Computed values

* Sn₂ZrSe₆, substitutional P impurity at the Se site in a sheet, 1 of 24 replaced: LDA vacuum work function 5.99 eV
* (112̄0) rhombohedral GaZn₂CuY₄ surface [R3̄m], 4.9 Å thick film: r²SCAN vacuum work function 3.36 eV
* (110) monoclinic InAu₅ surface [P2/m], 11.4 Å thick film: vdW-DF3-opt1 (remark: doubtful: the cells may differ in a second way, such as a distortion that only some of them made, so their differences needn't come from the stated change) vacuum work function 4.93 eV
* MgSc2Co [P4/mmm], (110) surface, 8.8 Å film: r²SCAN vacuum work function 3.57 eV
* (110) tetragonal Ni₈Pt surface [I4/mmm], 10.6 Å thick film: HSE06 (remark: doubtful: the cells may be in different spin or electronic states, so their differences needn't come from the stated change) vacuum work function 4.28 eV
* (100) orthorhombic GdSr₂O₄ surface [Pbam], 15.3 Å thick film: PBEsol vacuum work function 5.09 eV
* TaW4Mo4 [I4/mmm], (100) surface, 4.7 Å film: r²SCAN vacuum work function 3.92 eV
* (100) tetragonal Co₂RhNb₂ surface [P4/mbm], 6.7 Å thick film: BEEF-vdW vacuum work function 4.24 eV
* Fe5Co3Pd2 [P4/mmm], (101) surface, 5.4 Å film: PBEsol vacuum work function 4.40 eV
* CoScGe, slab cut parallel to the (101̄0) plane, ~11 Å thick, indexed on the ordered crystal's axes, outermost Sc replaced by Y: LDA vacuum work function 3.00 eV
* (100) tetragonal CrWB₂ surface [I4₁md], 4.5 Å thick film: PBEsol vacuum work function 4.65 eV
* Nb3Ru [Cmcm], (010) surface, 9.0 Å film: mBEEF vacuum work function 4.34 eV
* BaAuZnGa2 [I-4m2], (100) surface, 9.2 Å film: PBEsol+D3(BJ) vacuum work function 3.59 eV
* NbPdSi [Pnma], (010) surface, 7.5 Å film: r2SCAN+D3(BJ)-ATM vacuum work function 4.39 eV
* (010) orthorhombic Al₃NiY surface [Pnma], 8.0 Å thick film: PBEsol vacuum work function 4.11 eV
* (001) tetragonal NbZr₄C₄ surface [I4/m], 9.3 Å thick film: HSE12s vacuum work function 3.38 eV
* (110) tetragonal BiGaPt₂Zr₂ surface [I4̄2d], 4.5 Å thick film: MS0 vacuum work function 3.85 eV
* TaNi4Al5 [P4/mmm], (110) surface, 4.0 Å film: HSE12s vacuum work function 4.59 eV
* (0001) hexagonal dihafnium selenide surface [P6₃/mmc], 12.2 Å thick film: optB86b-vdW vacuum work function 4.37 eV
* (100) orthorhombic In₃YMg₂ surface [Cmmm], 6.8 Å thick film: PBEsol vacuum work function 3.70 eV
* (110) cubic GaPtZrLi surface [F4̄3m], 6.7 Å thick film: BEEF-vdW vacuum work function 3.45 eV
* Pt2NiAgAl6 [P3m1], (11-20) surface, 4.2 Å film: PBEsol vacuum work function 4.66 eV
* ZrNiGe [Pnma], (100) surface, 6.5 Å film: GAM vacuum work function 4.18 eV
* RuRh4Pt4 [I4/mmm], (100) surface, 16.3 Å film: r²SCAN vacuum work function 4.80 eV
* Cu₂YLaSi₂, slab cut parallel to the (112̄0) plane, ~8 Å thick, indexed on the ordered crystal's axes, outermost Cu replaced by Ni: HSE06 vacuum work function 3.52 eV
* Sc2TeS [P63/mmc], (11-20) surface, 5.7 Å film: PBEsol vacuum work function 3.30 eV
* (001) tetragonal Mg₄Ca₃ surface [I4/mmm], 14.7 Å thick film: vdW-DF-cx vacuum work function 1.57 eV
* AlYMg, slab cut parallel to the (101̄0) plane, thickness ≈ 9 Å: mBEEF vacuum work function 3.72 eV
* Hf5Pd3 [P4/mmm], (110) surface, 11.4 Å film: r2SCAN+SOC vacuum work function 3.88 eV
* Cu₅Rh, slab cut parallel to the (010) plane, thickness ~7 Å, Ni replacing the outermost Cu atoms: PBEsol vacuum work function 5.10 eV
* (110) tetragonal CuRhTi surface [I4mm], 11.1 Å thick film: HSE06 vacuum work function 4.30 eV
* monoclinic GeSb₂SeTe₃ [Pm], nanosheet, 2L: r2SCAN+rVV10 (remark: doubtful) vacuum work function 5.49 eV